Compound & Case & Method & Remark & Classical h⁺ capture barrier (CCD curve crossing, q$_{initial}$ = -1) [eV] & Marcus-theory energy barrier to hole capture, initial charge -1 [eV] \\
\hline
m-hafnium(IV) oxide & $\mathrm{Lu_{Hf}}$, net spin moment: 1 μB for charge 0, 0 μB for charge -1 & DD-r²SCAN & the same atoms are lower as another defect; the host also self-traps holes; from an extrapolated curve; such barriers missed their lab check, and real ones can be far lower & 0.00 & 0.01 \\